Simulation summary

NbReS3Se (space group P3m1) by r²SCAN+rVV10 → atomic volume 19 Å³ per atom
Sc2GaN3 (space group Cmcm) by HSE06 → theoretical lowest direct bandgap 1.887 eV
TiTaWCu (space group F-43m, #216) by SCAN+rVV10 → ΔE$_f$ 0.0 eV atom⁻¹
Ag$_2$Al$_2$S$_3$O (space group Pc, #7) by PBEsol → ΔE$_f$ -1.0 eV atom⁻¹
In2Sb2Te3Se3 (space group Pm) by LDA (remark: doubtful: the gap is so narrow that the bands may be crossed or inverted) → theoretical electronic band gap 0.1 eV
ordered RuAs$_{1.5}$P$_{0.5}$ (space group Pm, #6) by r2SCAN → atomic volume 16 Å³ per atom
Cd$_4$Zn$_3$Se$_7$ (space group R3m, #160) by PET-OMat-S (machine-learned potential) → ΔE$_f$ -0.6 eV atom⁻¹
ordered Rb$_{0.2}$Cs$_{0.8}$F (space group C2/m, #12) by r2SCAN (remark: doubtful) → hole effective mass (harmonic mean over directions) 2.398 mₑ
CdLa$_3$O (space group Pm-3m, #221), +2% [110] uniaxial strain, lateral dimensions fixed by OFR2 → strain energy E$_s$ 3.572 meV/atom, tension-positive uniaxial stress 2.248 GPa
Mo$_2$WSe$_6$ (space group Cm, #8) by GFN1-xTB (tight binding) (remark: doubtful: it relaxed to a cell whose proportions differ from the given one's by over 8%) → lowest q = 0 optical phonon frequency ν$_{opt}$ (minus sign if imaginary) 83.63 1/cm
Rb2I2Br3Cl (space group R3m) by PBEsol → bulk modulus K 10 GPa
In$_2$Al$_5$As$_4$Bi$_3$ (space group R3m, #160), -1.6% axial strain in the [1-100] direction by r2SCAN → atomic volume 28 Å³ per atom
Cu$_2$ZnSiS$_2$Te$_2$ (space group C2, #5), -0.75% (001) biaxial strain by HSE06 → lowest q = 0 optical phonon frequency ν$_{opt}$ (minus sign if imaginary) 66.01 1/cm
MgZrIrCo (space group F-43m), +3% biaxial strain in the (110) plane, other dimensions held by HSE12 → theoretical electronic band gap 0.0 eV
NaYIn$_2$Cl$_6$ (space group R3, #146), lattice parameters set to NaScIn$_2$Cl$_6$ values by r2SCAN → mean NN distance 2.718 angstrom, mean Y-site bond distance (CN = 6) 2.610 angstrom
ordered Hf$_{0.5}$Ti$_{0.5}$Al$_3$ (space group P4/mmm, #123) by PBEsol → lowest q = 0 optical phonon frequency ν$_{opt}$ (minus sign if imaginary) 136.7 1/cm, ρ$_{ab}$ (phonon-limited, 300 K) 10.03 μΩ-cm, c-axis ρ$_e$-ph at 300 K 10.25 μΩ-cm, electron-phonon coupling parameter 0.359, average distance an electron travels between collisions at 300 K 9.552 nm
KAgH$_2$F$_4$ (space group I422, #97) by mBEEF → ΔE$_f$ -1.9 eV atom⁻¹
NbRuBi (space group F-43m, #216) by r2SCAN → ΔE$_f$ -0.2 eV atom⁻¹
ordered Ba$_{0.5}$Sr$_{0.5}$Cl$_2$ (space group P4/nmm, #129), 2:2 superlattice by LDA → theoretical electronic band gap 5.3 eV
rutile SnO2 (space group P42/mnm), +3% shear strain between [001] and [110] by MS2 → strain energy E$_s$ 3.266 meV/atom, shear stress 2.870 GPa
NaLiSrBr4 (space group Cm, monoclinic), pressurized to 3 GPa by PBEsol → theoretical lowest direct bandgap 4.280 eV
Co$_2$Pt$_2$CuAl (space group P4mm, #99) by optB86b-vdW (remark: doubtful: it includes the strain energy of another functional's geometry) → ΔE$_f$ -0.2 eV atom⁻¹
Hf$_3$Ru$_2$Ir (space group P4/mmm, #123) by PBEsol (remark: without LO-TO splitting) → highest Γ-point phonon frequency 202 1/cm
Ba$_3$SnTe$_4$ (space group Pm-3m, #221) by PET-OMAD-S (machine-learned potential) → atomic volume 39 Å³ per atom
MgCd$_3$OTe$_3$ (space group Pm, #6) by MACE-MPA-0 (machine-learned potential) → lowest q = 0 optical phonon frequency ν$_{opt}$ (minus sign if imaginary) -72.31 1/cm
TaWMoP3 (space group R3) by LAK → theoretical electronic band gap 0.0 eV
Ba$_2$MgCaSe$_4$ (space group P2/m, #10) by HSE06 → theoretical lowest direct bandgap 2.684 eV
AuPS2 (space group Cm), +2.4% uniaxial strain along [001] by MGGAC → theoretical electronic band gap 0.8 eV
SrCdCu$_4$O$_6$ (space group Pmm2, #25) by r2SCAN → ΔE$_f$ -1.2 eV atom⁻¹
Ta$_2$MoN$_3$ (space group R32, #155), +2% [0001] uniaxial strain, lateral dimensions fixed by PBEsol (remark: without LO-TO splitting) → highest Γ-point phonon frequency 558 1/cm
Zr$_6$AuAg (space group Pm-3, #200) by r²SCAN+SOC → density of states N(E) averaged over approximately E$_F$ ± 0.2 eV 1.099 states/eV per atom
Cu2Sc2STe3 (space group C2) by PBEsol → ΔE$_f$ -0.9 eV atom⁻¹